trisodium phosphate (Na₃PO₄) (Pmn2₁) by r2SCAN => largest coupling of a longitudinal thickness vibration 9.9 %, largest longitudinal piezoelectric strain coefficient 12.8 pC/N, largest longitudinal piezoelectric stress coefficient 0.63 C/m², largest transverse coefficient e31,f of a clamped film 0.62 C/m², largest longitudinal piezoelectric voltage coefficient 238.5 mV m/N, largest harvesting figure e31,f²/ε 8.4 GPa
Zn₃MnS₄ (P3m1) by r2SCAN+rVV10, with HSE06's ε∞ => largest coupling of a longitudinal thickness vibration 0.4 %, largest longitudinal piezoelectric voltage coefficient 37.7 mV m/N, largest harvesting figure e31,f²/ε 0.8 GPa, largest coupling of a shear thickness vibration 1.2 %